* ferberite (FeWO$_{4}$) (space group P2/c): r²SCAN+SOC net magnetic moment 0.67 μB/atom
* MgC$_{2}$ (space group P4$_{2}$/mnm), biaxially strained by +1.6% in the (001) plane, cell otherwise fixed: DD-RSH-CAM theoretical smallest direct gap 4.995 eV, median energy of the optical transitions 9.013 eV
* ordered Sn$_{0.5}$Ge$_{0.5}$Si$_{2}$N$_{4}$ (space group Pm): r2SCAN meta-GGA mean electron effective mass 0.44 m_e
* Sr$_{3}$In$_{2}$O$_{4}$Te$_{2}$ (space group R$\bar{3}$m), at 4.5 GPa: rVV10 density of states within about 0.4 eV of the Fermi level 0.277 states/eV per atom
* C$_{4}$H$_{3}$BrN$_{2}$ (space group P2$_{1}$/c), at 6 GPa: r²SCAN+D3(BJ) (remark: without LO-TO splitting) highest zone-center phonon frequency 3242 cm-1
* Pb2Hg3SeTe4 (space group Immm): PET-OMat-S (machine-learned potential) formation energy -0.16 eV/atom
* SrRh$_{6}$Sn$_{3}$As (space group P$\bar{6}$m2): PET-OMAD-S (machine-learned potential) lowest optical phonon at the zone centre (negative if imaginary) 85.52 cm⁻¹
* Rb$_{2}$InBiBr$_{6}$ (space group Fm$\bar{3}$m): GGA-PBEsol (remark: without LO-TO splitting) highest zone-center phonon frequency 152 cm-1